DFT results

crystal & space group & method & remark & highest optical phonon frequency at Γ [cm^-1] \\
\hline
tetragonal Zr$_3$Te$_2$ & I4/mmm, #139 & rev-vdW-DF2 & without LO-TO splitting & 213 \\
tetragonal CuIn$_3$As$_2$S$_2$ & P$\bar{4}$m2, #115 & PET-MAD-S 1.6 (machine-learned potential) & without LO-TO splitting & 305 \\